Computed values

Task: estimate the HSE06 result for rhombohedral Ba4SiGe7 (R3).
Answer: calculated band gap 0.46 eV